Compound & Space group & Method & Volume [Å³/atom] \\
\hline
GaBN2 & R3m & WC & 8.8 \\